Calculated properties

| Crystal | Symmetry | Functional | Elastic Debye temperature [K] |
|---|---|---|---|
| WMo2N3 | P-3m1 | SevenNet-0 (machine-learned potential) | 521.8 |
| monoclinic ZrO2 | P21/c | PBEsol | 577.0 |